r2SCAN gives Ca2ZrPt4Ga3 (P-4m2) a calcium 3d density of states at the Fermi energy per eV per calcium atom of 0.36, a zirconium 4d density of states at the Fermi energy per eV per zirconium atom of 1.26, a platinum 5d density of states at the Fermi energy per eV per platinum atom of 0.25, a gallium 4s density of states at the Fermi energy per eV per gallium atom of 0.045 and a gallium 4p density of states at the Fermi energy per eV per gallium atom of 0.49. r2SCAN predicts that Mg2InGa8 (P4/mmm) has an indium 5s density of states at the Fermi energy per eV per indium atom of 0.12, an indium 5p density of states at the Fermi energy per eV per indium atom of 0.24, a gallium 4s density of states at the Fermi energy per eV per gallium atom of 0.10 and a gallium 4p density of states at the Fermi energy per eV per gallium atom of 0.27.